Calculated properties

r2SCAN run on GaCuMg4 (I422), +3% biaxial strain in (100), no Poisson relaxation (remark: without LO-TO splitting) finished: highest phonon wavenumber at q = 0 (without LO–TO splitting) = 254 cm-1
r2SCAN run on BaTiPb2O6 (P4mm) (remark: without LO-TO splitting) finished: highest phonon wavenumber at q = 0 (without LO–TO splitting) = 791 cm-1
PBEsol run on AlIn3P3Sb (Cm) (remark: without LO-TO splitting) finished: highest phonon wavenumber at q = 0 (without LO–TO splitting) = 397 cm-1
MACE-MPA-0 (machine-learned potential) run on Al3RhIr2 (Cmmm), +2% equibiaxial strain in (001) (remark: without LO-TO splitting) finished: highest phonon wavenumber at q = 0 (without LO–TO splitting) = 311 cm-1